r²SCAN+rVV10 and r²SCAN predicts that Ga2SiTe (I-42d) has an elastic constant C11 of 92.4 GPa, an elastic constant C12 of 43.3 GPa, an elastic constant C13 of 42.3 GPa, an elastic constant C33 of 96.1 GPa, an elastic constant C44 of 45.0 GPa and an elastic constant C66 of 44.8 GPa.
r2SCAN meta-GGA predicts that HfRhBi (F-43m) has an elastic constant C11 of 216 GPa, an elastic constant C12 of 101 GPa and an elastic constant C44 of 56.4 GPa.
r2SCAN meta-GGA gives CdGeLi2O4 (Pmn21) an elastic constant C11 of 183 GPa, an elastic constant C12 of 73.4 GPa, an elastic constant C13 of 73.2 GPa, an elastic constant C22 of 102 GPa, an elastic constant C23 of 40.6 GPa and an elastic constant C33 of 139 GPa.
r²SCAN+U and HSE06 predicts that Ca2CrO7P (Cm) has an elastic constant C11 of 161 GPa, an elastic constant C12 of 54.0 GPa, an elastic constant C13 of 70.5 GPa, an elastic constant C22 of 116 GPa, an elastic constant C23 of 72.9 GPa and an elastic constant C33 of 122 GPa.
r2SCAN meta-GGA predicts that Al2Se6Zn3 (R3) has an elastic constant C11 of 77.9 GPa, an elastic constant C12 of 30.3 GPa, an elastic constant C13 of 23.9 GPa, an elastic constant C33 of 107 GPa, an elastic constant C44 of 23.3 GPa and an elastic constant C14 of 0.1 GPa.
r2SCAN meta-GGA gives Al2Ca2O7Si (P21) an elastic constant C46 of -3.2 GPa.
r2SCAN meta-GGA predicts that Cu4S4Zr (I-42m) has an elastic constant C11 of 132 GPa, an elastic constant C12 of 51.0 GPa, an elastic constant C13 of 62.4 GPa, an elastic constant C33 of 111 GPa, an elastic constant C44 of 34.0 GPa and an elastic constant C66 of 46.9 GPa.
r²SCAN+rVV10 and r²SCAN gives BiMgPSr2 (Cmc21) an elastic constant C11 of 89.0 GPa, an elastic constant C12 of 29.2 GPa, an elastic constant C13 of 19.8 GPa, an elastic constant C22 of 70.8 GPa, an elastic constant C23 of 21.6 GPa and an elastic constant C33 of 60.2 GPa.
r²SCAN+U and HSE06 predicts that F3OW (P212121) has an elastic constant C44 of 35.7 GPa, an elastic constant C55 of 40.5 GPa and an elastic constant C66 of 24.1 GPa.
r2SCAN meta-GGA predicts that BaGe3O9Ti (P-6c2) has an elastic constant C11 of 160 GPa, an elastic constant C12 of 61.0 GPa, an elastic constant C13 of 80.0 GPa, an elastic constant C33 of 203 GPa and an elastic constant C44 of 44.1 GPa.
r²SCAN+rVV10 and r²SCAN gives C6H15NO8 (P21) an elastic constant C11 of 29.4 GPa, an elastic constant C12 of 20.6 GPa, an elastic constant C13 of 14.8 GPa, an elastic constant C22 of 84.1 GPa, an elastic constant C23 of 12.3 GPa and an elastic constant C33 of 28.8 GPa.
r2SCAN meta-GGA predicts that GaO4V (I-4) has an elastic constant C16 of -2.6 GPa.